Relaxed structures from a DFT study of interstitial H near the interface of HfSiO4 on Si(001)

They can include metastable forms and reference structures, such as a clean host or a free molecule. Learned potentials proposed many of the starting structures, and made any amorphous part.

A periodic cell (H5Hf19O88Si123, net moment 1 μB), relaxed in r2SCAN:
235
Lattice="10.8885 0 0 0 10.8885 0 -1.2979 0.0441 32.6726" pbc="T T T"
O 1.173 3.931 0.044
O 9.284 1.444 0.107
O 3.6 6.841 0.05
Si 0.226 5.221 0.446
Si 4.81 5.776 0.429
Si 5.62 10.185 0.42
Si 8.109 2.474 0.617
Si 7.444 8.615 0.615
Si 10.361 0.349 0.679
Si 2.257 2.892 0.733
Si 2.542 7.926 0.713
Si 6.499 1.165 1.713
Si 9.309 4.174 1.733
Si 6.448 6.856 1.799
Si 3.837 9.523 1.848
Si 3.793 4.186 1.889
Si 9.189 9.574 1.87
Si 1.043 1.416 2.043
H 6.34 3.479 1.997
Si 1.09 6.729 2.047
Si 5.282 2.792 3.039
Si 7.897 5.499 3.107
Si 2.49 0.019 3.222
Si 10.569 8.193 3.214
Si 7.86 0.015 3.283
Si 10.58 2.851 3.284
Si 5.126 8.151 3.277
Si 2.482 5.447 3.389
Si 6.572 4.13 4.542
Si 3.841 1.411 4.555
Si 9.221 1.436 4.596
Si 9.205 6.839 4.565
Si 1.094 9.547 4.561
Si 6.499 9.532 4.622
Si 1.073 4.109 4.687
Si 3.818 6.837 4.697
Si 10.617 0.047 5.911
Si 5.155 0.041 5.952
Si 2.461 2.724 5.967
Si 7.881 2.778 5.963
Si 5.21 5.454 5.966
Si 10.578 5.503 5.963
Si 2.425 8.213 5.984
Si 7.871 8.179 5.967
Si 1.084 1.371 7.326
Si 6.522 1.403 7.305
Si 3.82 4.106 7.307
Si 9.242 4.129 7.338
Si 1.057 6.85 7.321
Si 3.792 9.578 7.337
Si 9.256 9.567 7.28
Si 6.534 6.82 7.357
Si 7.888 0.028 8.642
Si 2.442 5.479 8.643
Si 2.434 0.03 8.713
Si -0.277 2.752 8.681
Si 5.173 2.758 8.67
Si 7.891 5.468 8.724
Si -0.291 8.215 8.667
Si 5.155 8.199 8.693
Si 3.826 1.41 10.033
Si 9.221 1.383 10.024
Si 1.106 4.125 10.024
Si 3.774 6.829 10.041
Si 9.255 6.862 10.047
Si 6.545 9.563 10.036
Si 6.51 4.102 10.069
Si 1.065 9.538 10.057
Si -0.316 0.016 11.376
Si 5.186 0.048 11.385
Si 7.852 2.71 11.418
Si 2.495 2.791 11.385
Si -0.253 5.498 11.372
Si 5.14 5.482 11.407
Si 2.421 8.177 11.43
Si 7.888 8.2 11.422
Si 1.105 1.388 12.63
Si 9.247 4.125 12.663
Si 3.832 9.566 12.719
Si 6.489 1.365 12.847
Si 3.83 4.132 12.828
Si 1.069 6.815 12.825
Si 6.495 6.84 12.766
Si 9.232 9.568 12.801
Si -0.229 2.765 13.928
Si 2.441 0.05 14.004
Si 7.852 5.409 14.044
Si 5.168 8.255 14.142
Si 5.152 2.755 14.242
Si 2.467 5.484 14.205
Si -0.322 8.183 14.167
Si 7.849 10.873 14.211
Si 9.318 1.458 15.293
Si 1.054 4.044 15.419
Si 9.086 6.831 15.434
Si 1.151 9.574 15.404
Si 3.666 1.387 15.507
Si 6.602 4.083 15.578
Si 3.856 6.88 15.55
Si 6.521 9.504 15.688
Si -0.13 0.204 16.608
Si -0.501 5.309 16.584
Si 5.622 5.883 16.716
Si 8.357 2.974 16.795
Si 2.734 8.533 16.824
Si 4.895 10.797 16.826
Si 2.012 2.453 16.89
Si 7.319 7.551 16.889
O 9.36 4.21 17.252
O 0.897 1.283 17.378
O 3.847 9.645 17.527
H 9.977 10.344 17.622
O 0.321 6.189 17.672
O 5.351 0.825 18.112
O 8.2 2.045 18.097
H 5.248 5.529 18.107
O 2.069 8.214 18.286
O 2.376 2.99 18.372
O 7.623 7.542 18.503
Hf 0.573 7.171 19.314
O 3.141 0.645 19.619
Si 4.773 1.002 19.608
O -0.324 0.453 19.837
O 9.902 8.566 19.773
Hf 3.186 9.417 19.892
Hf 8.828 1.724 19.955
Hf 1.506 2.099 19.976
O 9.802 5.887 20.006
O -0.127 3.263 20.143
O 4.145 7.733 20.093
O 5.08 2.447 20.234
O 7.499 0.387 20.299
O 4.323 5.045 20.251
O 1.934 6.251 20.323
O 1.26 9.217 20.343
O 8.311 3.639 20.445
Hf 8.232 7.291 20.367
Si -0.241 9.845 20.509
O 5.19 10.537 20.471
Si 9.701 4.389 20.718
Si 3.505 6.368 20.735
Si 4.23 3.619 21.01
O 2.688 3.17 21.093
O 7.589 8.989 21.274
Si 6.611 10.363 21.44
O 7.034 6.225 21.657
O 1.376 0.949 21.885
O 9.324 1.663 22.104
O 3.159 9.761 22.052
O -0.638 9.906 22.071
O 9.944 4.73 22.294
O 3.608 6.566 22.317
O 9.284 7.36 22.35
O 4.89 3.881 22.502
O 5.726 9.244 22.605
Si 2.657 0.296 22.713
O 6.904 0.571 22.652
O 3.826 1.353 22.916
Si 8.01 1.67 23.12
Si 9.648 6.033 23.222
Hf 7.335 8.003 23.197
Hf -0.192 0.398 23.314
Hf 6.539 5.04 23.328
Hf 4.12 8.191 23.32
O 7.327 3.111 23.368
O 5.725 6.965 23.901
O 2.07 7.99 24.019
O 8.237 5.899 24.056
O 1.843 10.901 24.101
Hf 4.564 2.678 24.2
O 0.034 6.178 24.182
O 8.896 0.997 24.35
O 7.829 9.142 24.662
Si 1.333 6.814 24.88
O 5.667 1.297 25.014
O -0.242 10.021 24.953
O 5.611 4.379 25.167
O 2.432 5.66 25.212
O 3.968 9.21 25.156
O 2.999 3.108 25.326
Hf 1.737 9.429 25.719
Hf 8.855 10.323 25.794
Si 2.517 4.384 26.206
O 0.953 7.676 26.198
Si 5.901 1.09 26.578
Si 4.528 9.256 26.68
O 7.441 0.683 26.916
O -1.057 1.172 26.945
O 1.057 4.271 26.931
O 5.65 8.148 27.051
O 5.062 10.715 27.081
Hf 5.701 4.414 27.211
O 1.203 10.62 27.22
O 5.603 2.485 27.301
O 3.577 4.604 27.445
O 8.974 9.171 27.4
O 3.157 9.085 27.511
O 7.62 4.701 27.731
Si 0.206 0.77 27.816
O 1.131 2.009 28.391
O 5.186 6.132 28.639
Si 5.799 7.639 28.611
Hf 8.404 1.092 28.675
Hf 0.595 4.086 28.779
O 9.564 3.196 28.885
Si 8.469 8.886 28.899
Si 8.64 4.589 28.983
O 7.382 7.67 28.988
O 3.536 0.835 29.053
O -0.93 5.601 29.055
O -0.592 0.297 29.181
O 5.243 3.799 29.544
O 7.836 10.261 29.464
Si 2.311 1.688 29.572
O 1.612 5.707 29.64
O 4.904 8.557 29.573
Hf 3.341 9.762 29.64
Hf 3.674 5.038 29.699
O 7.165 2.068 29.773
O -1.09 8.502 29.813
O 2.408 3.3 29.89
O 1.609 8.762 29.911
O 7.718 4.543 30.326
Si 6.543 3.391 30.426
Hf 0.167 7.008 30.393
O 1.578 0.663 30.604
Hf 0.198 10.093 30.73
O 3.839 10.224 31.546
O 3.971 5.381 31.588
O -0.969 6.103 31.719
H 6.585 8.245 31.926
O 6.112 3.177 31.959
O 0.395 8.42 32.049
O -1.025 10.779 32.048
H 1.679 2.239 32.321

A periodic cell (H5Hf19O88Si123, charge +1), relaxed in r2SCAN:
235
Lattice="10.8885 0 0 0 10.8885 0 -1.2979 0.0441 32.6726" pbc="T T T"
O 9.274 1.46 0.144
O 1.237 3.955 0.066
O 3.618 6.831 0.102
Si 4.596 5.566 0.309
Si 0.269 5.239 0.439
Si 5.635 10.263 0.416
Si 8.122 2.526 0.624
Si 7.498 8.731 0.614
Si 10.376 0.377 0.689
Si 2.278 2.871 0.742
Si 2.543 7.947 0.718
H 5.959 6.164 0.968
Si 6.505 1.251 1.749
Si 9.36 4.196 1.728
Si 3.861 9.542 1.838
Si 9.234 9.617 1.912
Si 3.806 4.108 1.975
Si 1.059 1.42 2.061
Si 1.109 6.742 2.054
Si 6.706 7.084 2.053
Si 2.5 0.012 3.235
Si 5.242 2.687 3.165
Si 7.999 5.483 3.179
Si 10.591 8.196 3.238
Si 7.87 0.056 3.289
Si 10.601 2.863 3.298
Si 5.106 8.205 3.337
Si 2.499 5.463 3.407
Si 6.588 4.103 4.527
Si 3.833 1.402 4.589
Si 9.245 1.445 4.615
Si 9.262 6.852 4.63
Si 1.113 9.546 4.583
Si 1.096 4.113 4.705
Si 3.837 6.833 4.729
Si 6.53 9.571 4.654
Si 10.636 0.05 5.928
Si 5.166 0.051 5.989
Si 2.467 2.724 5.995
Si 7.904 2.783 5.978
Si 5.241 5.442 5.968
Si 10.621 5.502 6.009
Si 2.443 8.216 6.01
Si 7.887 8.189 5.992
Si 6.542 1.413 7.326
Si 3.842 4.106 7.319
Si 9.276 9.574 7.3
Si 1.095 1.372 7.35
Si 9.26 4.13 7.359
Si 6.552 6.817 7.369
Si 1.087 6.856 7.357
Si 3.81 9.577 7.363
Si 2.448 0.031 8.733
Si 7.904 0.032 8.659
Si -0.265 2.751 8.702
Si 5.19 2.763 8.689
Si 2.47 5.479 8.665
Si 7.91 5.472 8.741
Si -0.274 8.22 8.688
Si 5.171 8.193 8.709
Si 3.841 1.412 10.047
Si 9.233 1.384 10.043
Si 1.123 4.125 10.037
Si 6.561 9.562 10.048
Si 6.526 4.107 10.084
Si 3.793 6.829 10.062
Si 9.271 6.866 10.064
Si 1.08 9.541 10.076
Si -0.304 0.016 11.392
Si 5.199 0.046 11.396
Si 7.863 2.711 11.432
Si 2.508 2.791 11.398
Si -0.237 5.499 11.383
Si 5.156 5.482 11.424
Si 2.434 8.176 11.444
Si 7.901 8.202 11.436
Si 1.117 1.389 12.64
Si 9.26 4.126 12.672
Si 3.844 9.567 12.729
Si 3.842 4.131 12.839
Si 1.081 6.815 12.837
Si 6.508 6.842 12.777
Si 9.244 9.569 12.814
Si 6.501 1.365 12.858
Si -0.219 2.764 13.935
Si 2.451 0.05 14.011
Si 7.864 5.409 14.05
Si 5.177 8.253 14.149
Si 2.477 5.482 14.213
Si -0.311 8.183 14.176
Si 7.86 10.873 14.221
Si 5.162 2.753 14.25
Si 9.329 1.459 15.301
Si 1.061 4.043 15.425
Si 9.096 6.831 15.438
Si 1.16 9.576 15.409
Si 3.674 1.387 15.513
Si 6.611 4.083 15.58
Si 3.864 6.877 15.555
Si 6.529 9.504 15.689
Si -0.121 0.204 16.618
Si -0.494 5.307 16.589
Si 5.63 5.882 16.719
Si 8.362 2.976 16.797
Si 2.74 8.529 16.825
Si 4.9 10.792 16.827
Si 2.019 2.454 16.894
Si 7.324 7.553 16.884
O 9.366 4.209 17.256
O 0.906 1.283 17.391
O 3.854 9.639 17.524
H 9.984 10.338 17.625
O 0.329 6.189 17.671
O 5.354 0.82 18.111
O 8.195 2.044 18.095
H 5.26 5.529 18.111
O 2.07 8.212 18.285
O 2.38 2.997 18.373
O 7.622 7.548 18.497
Hf 0.567 7.175 19.313
O 3.132 0.641 19.609
Si 4.764 0.999 19.602
O -0.338 0.457 19.834
O 9.891 8.568 19.768
Hf 3.178 9.415 19.887
Hf 8.814 1.727 19.955
Hf 1.493 2.093 19.963
O 9.795 5.889 19.998
O -0.139 3.259 20.134
O 4.139 7.733 20.093
O 5.069 2.448 20.219
O 4.304 5.046 20.231
O 7.485 0.39 20.299
O 1.921 6.258 20.329
O 1.248 9.222 20.333
O 8.301 3.643 20.445
Hf 8.229 7.295 20.357
Si -0.252 9.848 20.502
O 5.177 10.534 20.469
Si 9.695 4.391 20.709
Si 3.495 6.369 20.73
Si 4.212 3.619 20.985
O 2.675 3.162 21.085
O 7.576 8.987 21.268
Si 6.598 10.36 21.434
O 7.021 6.226 21.642
O 1.362 0.945 21.879
O 3.142 9.748 22.048
O 9.308 1.662 22.109
O -0.65 9.905 22.066
O 9.942 4.73 22.285
O 3.604 6.559 22.313
O 9.272 7.358 22.346
O 4.879 3.881 22.475
O 5.71 9.236 22.602
Si 2.639 0.285 22.703
O 6.888 0.559 22.652
O 3.82 1.332 22.899
Si 7.99 1.662 23.119
Si 9.637 6.028 23.215
Hf 7.321 7.998 23.186
Hf -0.208 0.399 23.303
Hf 6.529 5.042 23.29
Hf 4.106 8.183 23.314
O 7.294 3.099 23.361
O 5.714 6.956 23.893
O 8.222 5.886 24.041
O 2.047 7.986 24.008
O 1.828 10.897 24.095
Hf 4.571 2.664 24.153
O 0.014 6.171 24.188
O 8.875 0.987 24.351
O 7.809 9.124 24.664
Si 1.321 6.805 24.869
O -0.256 10.013 24.948
O 5.675 1.305 25
O 5.6 4.381 25.142
O 2.426 5.651 25.19
O 3.937 9.196 25.164
O 3.005 3.092 25.288
Hf 1.707 9.422 25.702
Hf 8.835 10.308 25.782
Si 2.509 4.361 26.16
O 0.956 7.661 26.198
Si 5.89 1.096 26.563
Si 4.508 9.273 26.68
O 7.415 0.65 26.916
O 9.802 1.159 26.944
O 1.052 4.242 26.893
O 5.651 8.191 27.064
O 5.01 10.748 27.06
Hf 5.715 4.421 27.151
O 1.166 10.578 27.236
O 5.635 2.496 27.298
O 3.568 4.575 27.412
O 8.96 9.167 27.404
O 3.157 9.084 27.54
O 7.62 4.725 27.694
Si 0.173 0.744 27.809
O 1.102 1.986 28.37
O 5.17 6.128 28.588
Si 5.782 7.639 28.606
Hf 8.372 1.083 28.667
Hf 0.571 4.073 28.734
O 9.543 3.209 28.857
Si 8.443 8.884 28.896
O 3.514 0.817 29.049
Si 8.627 4.605 28.951
O -0.94 5.614 29.027
O 7.363 7.662 28.998
O -0.626 0.296 29.186
Si 2.283 1.671 29.547
O 5.234 3.799 29.548
O 7.806 10.255 29.467
Hf 3.65 5.003 29.578
O 1.598 5.703 29.59
O 4.882 8.521 29.602
Hf 3.329 9.745 29.631
O 7.166 2.069 29.802
O 2.38 3.289 29.841
O -1.115 8.505 29.82
O 1.588 8.752 29.906
O 7.706 4.565 30.296
Hf 0.157 7.009 30.338
Si 6.541 3.406 30.419
O 1.551 0.663 30.599
Hf 0.176 10.091 30.723
O 3.857 5.268 31.527
O 3.845 10.25 31.551
O -0.937 6.096 31.703
O 6.129 3.225 31.968
H 6.612 8.191 31.982
O 0.413 8.415 32.046
O -1.03 10.784 32.06
H 1.722 2.237 32.332

A periodic cell (H5Hf19O88Si123, charge +1), relaxed in r2SCAN:
235
Lattice="10.8885 0 0 0 10.8885 0 -1.2979 0.0441 32.6726" pbc="T T T"
O 1.228 3.937 0.033
O 3.601 6.812 0.078
O 9.262 1.464 0.19
Si 0.31 5.243 0.399
Si 4.837 5.765 0.415
Si 5.565 10.141 0.413
Si 7.882 2.219 0.497
Si 7.439 8.63 0.596
Si 10.366 0.336 0.706
Si 2.301 2.883 0.728
Si 2.537 7.907 0.705
H 8.294 3.404 1.474
Si 6.355 1.106 1.791
Si 6.459 6.872 1.785
Si 3.853 4.155 1.891
Si 9.502 4.383 1.885
Si 3.814 9.491 1.874
Si 9.184 9.561 1.871
Si 1.062 1.421 2.034
Si 1.102 6.712 2.077
Si 5.191 2.699 3.149
Si 2.477 0.008 3.235
Si 7.9 5.572 3.157
Si 10.563 8.186 3.225
Si 7.859 0.009 3.28
Si 10.633 2.842 3.328
Si 5.137 8.143 3.288
Si 2.525 5.425 3.39
Si 6.586 4.088 4.502
Si 3.818 1.393 4.587
Si 9.219 1.434 4.599
Si 9.215 6.87 4.621
Si 1.091 9.534 4.572
Si 6.503 9.531 4.635
Si 1.114 4.117 4.717
Si 3.833 6.828 4.705
Si 10.618 0.041 5.916
Si 5.229 5.43 5.947
Si 5.154 0.031 5.969
Si 2.465 2.714 6.006
Si 7.888 2.776 5.966
Si 10.591 5.5 5.981
Si 2.432 8.203 5.99
Si 7.868 8.197 6.005
Si 1.08 1.361 7.343
Si 6.525 1.399 7.311
Si 3.84 4.101 7.316
Si 9.249 4.122 7.345
Si 1.067 6.848 7.336
Si 3.795 9.566 7.349
Si 9.261 9.576 7.303
Si 6.536 6.802 7.36
Si 2.455 5.474 8.65
Si 2.436 0.02 8.724
Si 7.89 0.032 8.657
Si -0.277 2.745 8.693
Si 5.184 2.753 8.682
Si 7.899 5.463 8.731
Si -0.284 8.214 8.678
Si 5.156 8.182 8.698
Si 3.83 1.404 10.039
Si 9.222 1.382 10.039
Si 1.113 4.119 10.027
Si 6.547 9.554 10.039
Si 6.518 4.098 10.078
Si 3.777 6.823 10.053
Si 9.26 6.859 10.053
Si 1.07 9.533 10.07
Si 5.189 0.04 11.389
Si 7.855 2.708 11.431
Si 2.499 2.785 11.389
Si -0.246 5.494 11.375
Si 5.145 5.476 11.414
Si 2.425 8.171 11.44
Si 7.891 8.196 11.427
Si -0.314 10.9 11.385
Si 1.108 1.385 12.634
Si 9.252 4.123 12.668
Si 3.835 9.562 12.725
Si 3.833 4.126 12.832
Si 1.072 6.81 12.832
Si 6.498 6.837 12.77
Si 9.234 9.563 12.806
Si 6.491 1.359 12.852
Si -0.226 2.761 13.931
Si 2.443 0.046 14.007
Si 7.856 5.407 14.046
Si 5.171 8.25 14.146
Si 5.154 2.749 14.244
Si 2.47 5.478 14.209
Si -0.32 8.179 14.171
Si 7.852 10.869 14.216
Si 9.32 1.456 15.296
Si 1.055 4.041 15.421
Si 9.088 6.828 15.435
Si 1.153 9.572 15.405
Si 3.668 1.384 15.508
Si 6.604 4.08 15.577
Si 3.858 6.875 15.552
Si 6.523 9.5 15.688
Si -0.128 0.201 16.612
Si -0.5 5.306 16.586
Si 5.624 5.878 16.717
Si 8.357 2.973 16.795
Si 2.735 8.529 16.823
Si 4.896 10.792 16.826
Si 2.013 2.451 16.889
Si 7.319 7.549 16.886
O 9.36 4.207 17.251
O 0.9 1.28 17.38
O 3.848 9.641 17.523
H 9.978 10.338 17.623
O 0.323 6.188 17.67
O 5.352 0.822 18.11
O 8.195 2.043 18.095
H 5.251 5.523 18.109
O 2.067 8.213 18.284
O 2.377 2.993 18.368
O 7.621 7.543 18.498
Hf 0.569 7.172 19.312
O 3.136 0.644 19.613
Si 4.769 1.001 19.604
O -0.332 0.455 19.834
O 9.895 8.567 19.77
Hf 3.18 9.417 19.887
Hf 8.82 1.727 19.953
Hf 1.5 2.099 19.967
O 9.798 5.888 20.002
O -0.134 3.261 20.138
O 4.141 7.735 20.091
O 5.075 2.449 20.225
O 4.316 5.049 20.241
O 7.493 0.39 20.3
O 1.928 6.254 20.324
O 1.253 9.219 20.337
O 8.305 3.642 20.446
Hf 8.231 7.293 20.36
Si -0.247 9.847 20.503
O 5.184 10.537 20.469
Si 9.698 4.391 20.714
Si 3.499 6.371 20.73
Si 4.222 3.621 20.995
O 2.682 3.169 21.086
O 7.582 8.988 21.269
Si 6.604 10.362 21.435
O 7.028 6.226 21.651
O 1.368 0.95 21.879
O 3.151 9.757 22.049
O 9.315 1.666 22.107
O -0.644 9.908 22.067
O 9.944 4.731 22.29
O 3.603 6.567 22.313
O 9.278 7.36 22.348
O 4.884 3.884 22.488
O 5.718 9.24 22.604
Si 2.648 0.293 22.703
O 6.895 0.564 22.653
O 3.821 1.347 22.906
Si 7.998 1.667 23.118
Si 9.644 6.031 23.219
Hf 7.327 7.999 23.188
Hf -0.2 0.405 23.301
Hf 6.535 5.043 23.306
Hf 4.113 8.188 23.315
O 7.305 3.103 23.368
O 5.718 6.96 23.896
O 8.23 5.892 24.049
O 2.058 7.994 24.016
O 1.835 10.904 24.094
Hf 4.566 2.674 24.173
O 0.025 6.177 24.187
O 8.884 0.992 24.349
O 7.821 9.128 24.665
Si 1.326 6.815 24.877
O 5.66 1.299 25.011
O -0.246 10.022 24.951
O 5.607 4.382 25.16
O 2.433 5.667 25.209
O 3.953 9.212 25.16
O 3.008 3.11 25.314
Hf 1.717 9.433 25.699
Hf 8.845 10.315 25.777
Si 2.521 4.383 26.189
O 0.951 7.678 26.199
Si 5.896 1.094 26.57
Si 4.52 9.267 26.678
O 7.432 0.668 26.907
O -1.062 1.178 26.942
O 1.06 4.266 26.918
O 5.648 8.168 27.058
O 5.04 10.732 27.084
Hf 5.702 4.42 27.179
O 1.205 10.617 27.225
O 5.633 2.492 27.305
O 3.577 4.599 27.439
O 8.969 9.181 27.403
O 3.159 9.083 27.527
O 7.614 4.722 27.734
Si 0.203 0.77 27.806
O 1.124 2.01 28.389
O 5.178 6.141 28.633
Si 5.789 7.649 28.612
Hf 8.4 1.092 28.652
Hf 0.593 4.089 28.759
O 9.56 3.214 28.877
Si 8.453 8.897 28.896
Si 8.639 4.607 28.975
O -0.929 5.619 29.047
O 7.37 7.68 28.999
O 3.525 0.835 29.073
O -0.602 0.301 29.174
O 5.238 3.799 29.536
O 7.825 10.273 29.465
Si 2.296 1.693 29.575
O 1.621 5.721 29.61
O 4.893 8.558 29.587
Hf 3.321 9.752 29.608
Hf 3.674 5.044 29.669
O 7.176 2.059 29.793
O -1.107 8.517 29.819
O 2.397 3.307 29.887
O 1.575 8.761 29.892
O 7.716 4.547 30.328
Hf 0.185 7.035 30.334
Si 6.544 3.396 30.39
O 1.55 0.676 30.609
Hf 0.176 10.107 30.728
O 3.789 10.209 31.547
O 3.981 5.382 31.574
O -0.937 6.121 31.694
O 6.085 3.154 31.932
H 6.572 8.267 31.904
O 0.409 8.428 32.048
O -1.063 10.799 32.043
H 1.716 2.216 32.322

A periodic cell (H5Hf19O88Si123, charge +1), relaxed in r2SCAN:
235
Lattice="10.8885 0 0 0 10.8885 0 -1.2979 0.0441 32.6726" pbc="T T T"
O 1.243 3.981 0.057
O 3.639 6.855 0.092
O 9.257 1.474 0.159
Si 5.51 9.938 0.299
Si 0.296 5.274 0.434
Si 4.852 5.785 0.414
Si 8.197 2.622 0.631
Si 7.496 8.623 0.588
Si 10.361 0.38 0.685
Si 2.309 2.918 0.737
Si 2.556 7.939 0.699
H 5.932 0.649 0.849
Si 9.398 4.267 1.746
Si 6.473 6.883 1.785
Si 3.852 4.199 1.903
Si 3.811 9.531 1.882
Si 9.194 9.616 1.882
Si 1.058 1.452 2.026
Si 6.665 1.513 2.007
Si 1.117 6.768 2.053
Si 7.92 5.536 3.098
Si 2.475 0.057 3.235
Si 5.161 2.802 3.247
Si 10.568 8.211 3.218
Si 7.894 0.03 3.341
Si 10.61 2.883 3.289
Si 5.149 8.171 3.278
Si 2.512 5.472 3.386
Si 6.598 4.167 4.545
Si 3.809 1.419 4.613
Si 9.261 1.476 4.625
Si 9.21 6.863 4.58
Si 1.095 9.564 4.567
Si 6.494 9.558 4.645
Si 1.097 4.141 4.694
Si 3.834 6.862 4.701
Si 10.637 0.07 5.933
Si 5.153 0.059 5.984
Si 2.448 2.752 6.005
Si 7.896 2.808 5.973
Si 5.228 5.487 5.973
Si 10.589 5.525 5.969
Si 2.436 8.235 5.987
Si 7.876 8.205 5.981
Si 6.53 1.431 7.314
Si 3.834 4.133 7.315
Si 1.066 6.874 7.325
Si 9.263 9.592 7.29
Si 1.085 1.395 7.359
Si 9.254 4.155 7.35
Si 6.543 6.847 7.373
Si 3.792 9.594 7.358
Si 7.893 0.052 8.65
Si 2.45 5.503 8.648
Si 2.438 0.05 8.732
Si -0.28 2.775 8.701
Si 5.181 2.783 8.68
Si 7.899 5.492 8.735
Si -0.283 8.237 8.673
Si 5.157 8.217 8.708
Si 3.833 1.433 10.042
Si 9.219 1.404 10.037
Si 1.113 4.148 10.03
Si 6.549 9.586 10.043
Si 6.516 4.125 10.077
Si 3.775 6.849 10.053
Si 9.262 6.886 10.054
Si 1.067 9.558 10.068
Si -0.317 0.035 11.384
Si 5.189 0.068 11.393
Si 7.851 2.73 11.428
Si 2.498 2.811 11.39
Si -0.249 5.52 11.378
Si 5.141 5.5 11.414
Si 2.422 8.195 11.439
Si 7.891 8.221 11.427
Si 1.106 1.408 12.631
Si 9.249 4.146 12.665
Si 3.832 9.586 12.722
Si 3.83 4.15 12.833
Si 1.069 6.835 12.832
Si 6.495 6.861 12.767
Si 9.232 9.588 12.807
Si 6.489 1.385 12.855
Si -0.229 2.783 13.927
Si 2.438 0.068 14.005
Si 7.85 5.427 14.042
Si 5.168 8.272 14.142
Si 5.149 2.771 14.246
Si 2.465 5.5 14.207
Si -0.324 8.202 14.171
Si 7.848 10.891 14.216
Si 9.319 1.477 15.293
Si 1.051 4.06 15.419
Si 9.081 6.848 15.431
Si 1.148 9.593 15.405
Si 3.662 1.403 15.507
Si 3.855 6.895 15.546
Si 6.599 4.101 15.576
Si 6.519 9.521 15.686
Si -0.132 0.223 16.612
Si -0.508 5.323 16.579
Si 5.617 5.899 16.714
Si 8.351 2.99 16.791
Si 2.731 8.544 16.819
Si 4.89 10.809 16.822
Si 2.009 2.47 16.889
Si 7.313 7.568 16.882
O 9.353 4.225 17.25
O 0.894 1.301 17.386
O 3.844 9.655 17.52
H 9.97 10.358 17.619
O 0.315 6.208 17.659
O 5.343 0.838 18.106
O 8.187 2.055 18.087
H 5.243 5.547 18.106
O 2.068 8.22 18.28
O 2.375 3.011 18.368
O 7.612 7.557 18.495
Hf 0.56 7.183 19.306
O 3.126 0.653 19.608
Si 4.758 1.009 19.6
O -0.345 0.462 19.829
O 9.886 8.574 19.765
Hf 8.808 1.733 19.945
Hf 3.172 9.424 19.877
Hf 1.491 2.108 19.959
O 9.79 5.895 19.993
O -0.147 3.265 20.128
O 4.126 7.741 20.109
O 5.066 2.454 20.227
O 4.305 5.052 20.234
O 7.481 0.395 20.291
O 1.914 6.255 20.313
O 1.243 9.228 20.327
O 8.292 3.649 20.436
Hf 8.223 7.298 20.354
Si -0.257 9.854 20.498
O 5.173 10.539 20.458
Si 9.686 4.396 20.703
Si 3.482 6.368 20.729
Si 4.21 3.626 20.994
O 2.67 3.175 21.082
O 7.582 8.995 21.264
Si 6.594 10.363 21.425
O 7.02 6.23 21.644
O 1.355 0.96 21.872
O 3.136 9.764 22.038
O 9.297 1.672 22.101
O -0.651 9.914 22.063
O 9.928 4.731 22.28
O 3.577 6.549 22.314
O 9.27 7.363 22.345
O 4.872 3.889 22.486
O 6.879 0.564 22.645
O 5.711 9.238 22.582
Si 2.635 0.301 22.694
O 3.811 1.35 22.898
Si 7.98 1.668 23.113
Si 9.633 6.03 23.211
Hf 7.319 8.004 23.182
Hf -0.215 0.415 23.295
Hf 6.52 5.049 23.302
Hf 4.101 8.188 23.284
O 7.278 3.099 23.368
O 5.707 6.962 23.881
O 8.22 5.893 24.042
O 2.054 7.989 24.016
O 1.818 10.908 24.083
Hf 4.565 2.67 24.17
O 0.022 6.166 24.171
O 8.868 0.996 24.343
O 7.804 9.135 24.66
Si 1.313 6.81 24.873
O -0.26 10.034 24.948
O 5.634 1.28 25.02
O 3.966 9.235 25.103
O 5.598 4.376 25.161
O 2.419 5.668 25.223
O 3 3.109 25.301
Hf 1.693 9.433 25.676
Hf 8.828 10.323 25.779
Si 2.508 4.372 26.189
O 0.914 7.684 26.179
Si 5.872 1.076 26.58
Si 4.526 9.24 26.617
O 7.417 0.677 26.911
O 9.817 1.166 26.937
O 1.046 4.246 26.912
O 5.633 8.121 27.002
O 5.04 10.69 27.088
Hf 5.689 4.397 27.18
O 1.201 10.6 27.237
O 5.59 2.467 27.319
O 3.561 4.577 27.443
O 3.145 9.037 27.44
O 8.953 9.183 27.4
O 7.606 4.692 27.715
Si 0.188 0.755 27.806
O 1.108 1.995 28.393
O 5.178 6.106 28.606
Si 5.773 7.619 28.564
Hf 8.38 1.096 28.663
Hf 0.584 4.077 28.756
O 9.552 3.204 28.875
Si 8.429 8.898 28.89
Si 8.628 4.595 28.962
O -0.941 5.611 29.029
O 7.346 7.678 28.97
O 3.488 0.798 29.067
O -0.622 0.292 29.172
O 4.85 8.525 29.515
Hf 3.262 9.696 29.481
O 7.796 10.272 29.457
Si 2.275 1.675 29.584
O 5.228 3.783 29.57
O 1.604 5.704 29.614
Hf 3.666 5.02 29.672
O 7.175 2.071 29.814
O -1.148 8.509 29.829
O 1.521 8.745 29.809
O 2.391 3.289 29.887
O 7.712 4.563 30.313
Hf 0.15 7.019 30.319
Si 6.545 3.406 30.43
O 1.522 0.68 30.632
Hf 0.16 10.099 30.725
O 3.705 10.041 31.474
O 3.97 5.391 31.571
O -0.945 6.13 31.702
H 6.642 8.262 31.9
O 6.128 3.227 31.984
O 0.445 8.435 32.023
O -1.077 10.779 32.043
H 1.731 2.259 32.331
